First-principles data

When the band of the antisymmetric Hf-Cl stretch of Cl bonded to Hf (one mode per cell) at the reacting site before the step O-HfCl3* + NH3 → O-HfCl2(NH2)* + HCl (earlier: HfCl4 binds at O-H and loses Cl as HCl) on hydroxylated α-cristobalite SiO$_{2}$(101) (single silanols, 4.9 OH/nm²) (1.6 nm² per periodic cell) is calculated with DFT (PBEsol) (remark: not checked against measurements; less sure, as it couples to atoms that were held; rough, from few k-points), the absolute IR intensity A per cell (E ∥ surface, both directions summed) is 140 km/mol. We ran DFT (PBEsol) on the band of the Ge-Cl stretch of Cl bonded to Ge (one mode per cell) at the reacting site before the step H* + Cl* → HCl(g) (at the two atoms of one dimer (Si-H and Ge-Cl)) on otherwise bare Si(001)-2×1 (2.4 nm² per periodic cell) (remark: not checked against measurements; rough, from few k-points) and found that its absolute IR intensity A per cell (E ∥ surface, both directions summed) is 28 km/mol. When the band of the symmetric C-H stretch of CH3 bonded to C (mixed with the antisymmetric C-H stretch of CH3 bonded to O; 2 modes per cell) at the reacting site after the step N-H* + Hf(MeCp)2Me(OMe) → N-Hf(MeCp)2(OMe)* + CH4 on β-Si$_{3}$N$_{4}$(0001) covered with NH$_{2}$ (6.0 nm⁻²) and NH (6.0 nm⁻²) (1.5 nm² per periodic cell) is calculated with r²SCAN+rVV10 (remark: not checked against measurements; the product may have lower forms), the I$_{IR}$ per cell (E ⊥ surface) is 14 km/mol.